Calculated properties

HSE run on cubic diamond (carbon), interstitial Ge, minimum-energy geometry along the jump path (remark: the same calculation in r2SCAN missed its lab check) finished: lowest principal value of the elastic dipole (positive if it expands the crystal) (charge 0) = 43.4 eV, middle principal value of the elastic dipole (positive if it expands the crystal) (charge 0) = 48.6 eV, highest principal value of the elastic dipole (positive if it expands the crystal) (charge 0) = 93.7 eV
HSE run on wurtzite GaN [P63mc], Ga on N's site, charge +3, spin 1/2, about Cs symmetry, nucleus: Ga with 4 N at 1.92 to 1.96 Å, 4.63 Å from the atom with the most spin, mean of 2 alike (remark: this charge is never the stable one; the sign means little, as η is near 1) finished: quadrupole coupling eQVzz/h of ⁶⁹Ga = 12.7 MHz, field-gradient asymmetry η = 0.90
r²SCAN+rVV10 run on Si(111) with a monolayer of H (one on each outermost Si atom), etch step (*Si)GeH(OH)2 + HF(g) + H2O(g) → *SiH + GeHF(OH)2(g) + H2O(g) (HF breaking the last Ge-Si back bond, with H2O as the proton's relay), cell area 1.15 nm² finished: zero-point correction to the activation barrier (from the adsorbed state) = -0.05 eV, zero-point correction to the transition-state energy (relative to the separated reactants) = 0.16 eV, zero-point correction to the co-adsorption energy of both molecules before reaction = 0.21 eV, zero-point correction to the reaction energy (from the separated reactants to the separated products) = -0.01 eV
r²SCAN + Landauer transport run on NiAl (CsCl structure) Σ3 (111)[1-10] STGB containing Ti substituted for Al, solute coverage of 7.04 nm⁻² (remark: this method missed its lab check on pure metals' clean boundaries; may not be converged) finished: specific resistance added to the clean boundary's = 0.597 fΩ m², specific resistance = 1.30 fΩ m², mean electron reflection probability = 58.4 %, Landauer conductance per area = 0.4500 ×10¹⁵ S/m²